First-principles data

* hydroxylated (101) face of α-cristobalite SiO2 with 4.9 OH nm⁻² present as single silanols, band of the Si-O stretch of OH bonded to Si (mixed with the motion of the slab's own bonds; the higher in wavenumber of 2 such; one mode per cell) at the reacting site after the step O-Ru(C5H5)* + H2O → O-Ru(OH)* + CpH (earlier: RuCp2 binds at O-H and loses Cp as CpH), 1.6 nm² surface cell: PBEsol (remark: the product may have lower forms) average length of the stretching bonds 1.601 Å